Q: What does r2SCAN meta-GGA give for an unsupported 1.12-nm-thick nanosheet with (0001) faces, made of Re (rhenium) (space group P63/mmc) (5 atomic layers thick, [11-20] transport direction, T = 300 K) (remark: not checked against measurements)?
A: The width-normalized ballistic conductance is 18.2 G₀/nm, the conductance per unit cross-section in the ballistic limit is 1.27 ×10¹⁵ S/m², the specific ballistic conductance (G/A) divided by its bulk value is 1.14 and the bulk-normalized conductivity (CRTA, same τ as bulk) is 1.28.